DFT results

formula & symmetry & case & method & remark & result \\
\hline
(111)-oriented Si slab with each top Si atom singly terminated by H & - & recoil ejection of SiH from the surface, kick 25° from the outward normal at a random open azimuth to the group SiH as a whole, which has 3 Si-Si bonds to the surface and whose Si lies 1.50 Å below the highest atom, 1.15 nm² cell at 0 K & r²SCAN & this method missed its lab check on differences between elements' cohesive energies & energy required to fully detach neutral SiH without re-optimisation of either fragment 6.95 eV \\
In-Zn-O in the amorphous phase (In:Zn at. ratio 1:3) & - & O atom (bonded to 4 Zn; 3.12 Å from the defect) at an O vacancy holding one H (charge -1; as H on metal; the missing O was bonded to 1 In and 3 Zn; nearest metals Zn at 1.5 Å, Zn at 1.8 Å, In at 2.0 Å, Zn at 2.5 Å and Zn at 3.1 Å) & HSE06 on r²SCAN geometries & such values missed their lab check; a learned potential made the glass; it may ionize in a larger cell; metals trap two of the electrons, and in HSE06 such forms are almost never as stable as charge +1 & ¹⁷O quadrupolar coupling constant C_Q -1.91 MHz \\
silicon dioxide & P3121 & α-quartz prototype, biaxial tensile loading, εxx = εyy, σzz = 0, z ⊥ (10-10) & RPBE & - & in-plane Cauchy stress (σ1 + σ2)/2 under 8% biaxial strain 14.6 GPa; in-plane Cauchy stress (σ1 + σ2)/2 under 10% biaxial strain 18.1 GPa; in-plane Cauchy stress (σ1 + σ2)/2 under 12% biaxial strain 21.5 GPa; in-plane Cauchy stress (σ1 + σ2)/2 under 14% biaxial strain 24.5 GPa; in-plane Cauchy stress (σ1 + σ2)/2 under 16% biaxial strain 27.1 GPa; in-plane Cauchy stress (σ1 + σ2)/2 under 18% biaxial strain 29.1 GPa \\
Mo(110), with half a layer of O in threefold hollows (2×1) & - & reaction Hf(NMe2)4 → C8H23HfN4* + H* (by C-H scission, on the surface's metal atoms; Hf(NMe2)4 = tetrakis(dimethylamido)hafnium), 1.12 nm² cell, gas at 10 Pa & transition-state theory on optB88-vdW//r²SCAN+rVV10 & r2SCAN+rVV10 missed its lab check on sticking probabilities; a lower path may exist; crowded by its periodic images; other bonds change too; the adsorbed molecule has a nearly broken bond; with estimated vibrations & Arrhenius parameter Ea for the rate constant from the adsorbed state at 250 °C 0.82 eV; decadic logarithm of the rate coefficient in s⁻¹ for reaction out of the adsorbed state at 250 °C 4.7 \\
zinc-blende Ge0.5Si0.5 & - & Cd on the Ge site & DD-RSH-CAM & a charge may not be stable & ZPL energy for hole capture by the -1 charge state 0.58 eV; lattice relaxation energy for hole capture by the -1 charge state 0.08 eV; avg. phonon energy (h⁺ capture at q = -1) 40 meV; Huang–Rhys factor S (lower bound, hole capture, q = -1) 2.1; classical barrier ΔEb for non-radiative hole capture in the -1 charge state 0.73 eV; emission peak energy for radiative hole capture in charge state -1 0.49 eV \\
amorphous InGaZnO4 with a low mass density of 5.24 g cm⁻³ & - & Ga atom (bonded to 4 O; 3.85 Å from the defect) at an O vacancy holding one H (charge +1; as H on metal; the missing O was bonded to 1 In, 1 Ga and 1 Zn; nearest metals In at 2.1 Å, Zn at 2.4 Å, Ga at 3.3 Å, In at 3.5 Å and Zn at 3.7 Å) & r²SCAN & such values missed their lab check; a learned potential made the glass; includes a lasting rearrangement of the glass & gallium-71 quadrupolar coupling C_Q -17.4 MHz; EFG tensor asymmetry 0.79 \\
decomposition Ir(CH2CHCH2)2* → Ir(CH2CHCH2)(CH2CHCH)* + H* over Si-terminated IrSi(011), indexed with b < a < c & - & - & RPBE//rev-vdW-DF2 & - & activation energy (Ea) relative to the adsorbed reactant state 0.70 eV \\
perovskite SrTiO3 with 2 Nd for Sr and 1 Sr vacancy in 4 formula units & - & lowest arrangement found, stress-free, space group Cm, pseudocubic axes a ≤ b ≤ c & PBEsol on r²SCAN+rVV10 geometries & not checked against measurements & site-averaged aa component of the Nd Born effective charge tensor 4.05 e; average Born dynamical charge of Nd along b 4.41 e; mean Born effective charge Z*cc of Nd 3.75 e; site-averaged aa component of the Sr Born effective charge tensor 2.40 e; average Born dynamical charge of Sr along b 2.52 e; mean Born effective charge Z*cc of Sr 2.67 e \\